K2MoGe2 (R-3) / r2SCAN / theoretical band gap 0.00 eV
Lu1 Se2 Tl1 (R-3m, No. 166) / r²SCAN+rVV10 / hole mass in the heaviest direction 0.48 mₑ / holes' distance to the next band at their edge 1.05 eV / electrons' least distance to the next band, among the states near their edge 0.25 eV / holes' least distance to the next band, among the states near their edge 0.95 eV / distance from the electrons' edge to the other spin's 0.00 eV / distance from the holes' edge to the other spin's 0.00 eV
C3 Ca3 S1 (P21/m, No. 11), spin polarization neglected / r2SCAN / volume 18.3 Å³/atom
S4 Sc1 Ta1 (P2/m, No. 10) / optB86b-vdW / formation energy -1.41 eV/atom
Ra8HfSn3O16 (I4/mmm), no spin / r2SCAN / formation energy -2.70 eV/atom
SrGeS2 (P21/m), compare: mixture / LDA / volume in LDA 27.63 Å³ per atom / formation energy in LDA -1.242 eV per atom
Nb1 Rb1 S2 (R3m, No. 160) / r2SCAN / volume 21.2 Å³/atom
cubic antiperovskite Na3HSe / r2SCAN / density 2.72 g/cm³ / energy above competing phases 24 meV/atom / cohesive energy 2.47 eV/atom